Calculated properties

Formula; Space group; Case; Theory; Remark; Result
cubic Ag; Fm-3m; substitutional Hf (HfAg); PBEsol on r2SCAN geometries; not checked against measurements; dissolution energy of Hf, referenced to bulk Hf -0.14 eV
hydroxylated wurtzite ZnO(0001) (5.6 bridging OH nm⁻²); -; "reaction O-SnCl3* + H2O → O-SnCl2(OH)* + HCl (co-reactant's ligand exchange; following O-H* + SnCl4 → O-SnCl3* + HCl; the grafted Sn is bonded to one O and one OH of the surface), lateral cell area of 1.08 nm²"; r2SCAN+rVV10; the polar slab has an unscreened field; length of the newly formed Sn-O bond in the product 1.95 Å
amorphous In-Ga-Zn oxide (In:Ga:Zn = 2:3:1); -; "H atom (of a hydroxyl; nearest O at 0.989 and 1.85 Å; its O has Ga at 1.90 Å (which has 4 O), In at 2.24 Å (6 O), In at 2.57 Å (4 O)) at interstitial H (charge -1; as a hydroxyl; nearest metals Ga at 2.4 Å, Ga at 2.8 Å, Zn at 2.8 Å, In at 2.9 Å and In at 3.1 Å)"; LAK on r2SCAN geometries; "such values missed their lab check, which had only other elements; a learned potential made the glass; it may ionize in a larger cell; metals trap two of the electrons, and in HSE06 such forms are almost never as stable as charge +1; includes a lasting rearrangement of the glass"; "²H quadrupole coupling constant C_Q 0.226 MHz; asymmetry η_Q of the quadrupole coupling tensor 0.08"
cubic W; Im-3m; step along [-111] on the (211) surface, vicinal model: unreconstructed (312), single-height steps, terrace width = 6.7 Å; LDA on rescaled PBEsol geometries; such dipoles came out smaller than the few measured ones; step-induced dipole moment μ per edge repeat (μ > 0 lowers the work function) -0.047 D
O-vacancy defect in a-In-Ga-Zn-O of metal composition In:Ga:Zn = 2:1:2 (atomic); -; S6 (161-atom structural model); HSE06 (relaxed in HSE06) + transition-state theory with r2SCAN prefactors; "a learned potential made the glass; not checked against measurements; corrected for the glass's own relaxation"; log D_0 (base 10, D_0 in cm²/s) from the Arrhenius relation D = D_0 exp(-E_a/kT), q = +2, 100 to 400 °C -2.1
HfZrO4 (hafnium zirconium oxide); P-1; K at the Hf position (KHf), chemically ordered alloy; HSE; the host's gap may be too narrow; "(1+/1-) transition level above the valence band 1.32 eV; (1+/1-) transition level below the conduction band 4.12 eV; (1-/3-) transition level above the valence band 1.70 eV; (1-/3-) transition level below the conduction band 3.75 eV"
Ti(0001) with 3.4×10¹⁴ Cl/cm² on its terrace; -; etch step *TiCl2 + *Cl → TiCl3(g) (the Ti is an adatom, and takes Cl from the terrace), A = 1.19 nm² per surface cell; transition-state theory on rev-vdW-DF2//r2SCAN+rVV10; "not checked against measurements; its electronic state is in doubt; r2SCAN+rVV10's magnetism here may be an artefact; the products lie above the transition state"; "log10 of the first-order rate constant in s⁻¹ for barrier crossing from an intermediate at 25 °C 0.7; log10 of the first-order rate constant in s⁻¹ for barrier crossing from an intermediate at 250 °C 6.1; log10 of the first-order rate constant in s⁻¹ for barrier crossing from an intermediate at 600 °C 8.9"
OH-covered monoclinic HfO2(-111) (2.3 terminal OH nm⁻², 2.3 bridging OH nm⁻²); -; "band of the Hf-F stretch of F bonded to Hf and W (mixed with the symmetric Hf-O stretch of OH bonded to two Hf; the higher in wavenumber of 2 such; 2 modes per cell) at the reacting site after the step O-H* + WF6 → O-WF5* + HF, A_cell = 1.3 nm²"; r2SCAN+rVV10; "such values missed their lab check in r2SCAN+rVV10; other bonds also changed, which the equation doesn't show; the product may have lower forms; less sure, as it couples to atoms that were held"; "intensity-weighted average harmonic wavenumber 494 1/cm; vibrational wavenumber in the harmonic approximation with hydrogen exchanged for deuterium 490 1/cm"
dissociation of adsorbed CH3NCH into adsorbed CH2NCH and adsorbed H on the Si-terminated (011) surface of IrSi (b < a < c setting) precovered with 7.6 Si per nm²; -; lateral cell area: 1.57 nm²; RPBE//rev-vdW-DF2; the surface itself rearranges; "activation energy from the adsorbed reactant 1.19 eV; activation energy of the reverse reaction from the separately adsorbed products 0.83 eV; difference in gas-referenced transition-state energy between the covered and clean surfaces (covered − clean) -0.97 eV"
gaseous SnMe3(iPr); -; name: isopropyltrimethyltin; G0W0@ωB97X-D3(BJ)//ωB97X-D3(BJ); -; negative of the energy of occupied level 1 relative to vacuum, counted from the highest, degenerate levels grouped 9.2 eV
bilayer of BiTeCl (Cl-Bi-Te from the bottom) on BiTeCl (Te-Bi-Cl from the bottom) in AbC AcB stacking; -; site order: bottom to top, uppercase = anion; HSE06 on r2SCAN+rVV10 geometries; not checked against measurements; atom-averaged electrostatic potential of the upper layer minus that of the lower layer -60.5 mV
InGaZnO4 in a low-density amorphous state at 5.53 g/cm³; -; "Ga atom (neighbours O at 1.83 and 1.86 Å; H at 1.73 Å; nearest metal Zn at 3.00 Å; 1.73 Å from the defect) with the most spin in its sphere at an O vacancy holding one H (charge 0; as H on metal; the missing O was bonded to 1 Ga and 2 Zn; nearest metals Zn at 1.6 Å, Zn at 1.8 Å, Ga at 2.2 Å, Zn at 3.3 Å and Ga at 3.3 Å)"; LAK on r2SCAN geometries; "a learned potential made the glass; this form is never the stable one in HSE06"; "s-orbital spin population in the atom's PAW sphere 0.172 electrons; p-orbital spin population in the atom's PAW sphere 0.129 electrons; atomic d spin population ρ_d within the PAW radius -0.001 electrons"
amorphous mixed oxide of indium, gallium and zinc in the atomic proportions 1:4:1; -; Ga atom (bonded to 5 O at 1.81 to 2.04 Å), sample 8, generated by quenching, no defect introduced; r2SCAN with semicore states; "such values missed their lab check; a learned potential made the glass"; ⁷¹Ga quadrupole coupling constant (C_Q) 24.1 MHz
Si-terminated NiSi2(111) under thermal ALD of NiSi2 with Ni(EtCp)2 and Si3H8 pulses in that sequence; -; doses: 10 Pa for 2 s then 100 Pa for 10 s, with 5 s purges; a mean-field microkinetic model on optB88-vdW//rev-vdW-DF2 (worse than guessing on published processes); "this model missed its lab check; growth from the precursor alone may be false; the model has no sink for the precursor's carbon, so any that stays limits growth; saturation is unsure, as dense layers rebuild the surface; unlimited, CVD-like growth from an endless supply of gas, off the film's composition"; "net Ni deposition per ALD cycle at 400 °C 2100 atoms/nm²; net Si deposition per ALD cycle at 400 °C 2700 atoms/nm²"
Cr-doped layered hexagonal GaN (4.17% of cation sites, layers held flat); -; cell and ions relaxed to zero stress, single Ga46Cr2N48 SQS cell; r²SCAN; not checked against measurements; total energy difference with respect to the wurtzite phase 452.4 meV per formula unit
V_Ga near the Si3N4/Al0.25Ga0.75N interface on the polar faces of Al0.25Ga0.75N; -; Al0.25Ga0.75N side of interface 1 (metal face (0001), against Si3N4), 5.8 Å deep, coordinated by 4 N; HSE; "one site in one model; the defect moves or rebonds away from this site; this method missed its lab check; includes rebonding"; "Franck–Condon (vertical) charge transition level, +3 → +2, above the Al0.25Ga0.75N valence band edge 2.29 eV; E_rel (q: +3 → +2, after the vertical transition) 1.09 eV; Franck–Condon (vertical) charge transition level, +2 → +3, above the Al0.25Ga0.75N valence band edge 0.25 eV; E_rel (q: +2 → +3, after the vertical transition) 0.95 eV; ΔQ = (Σ m_i ΔR_i²)^½ between charge states +3 and +2 4.1 amu^½ Å"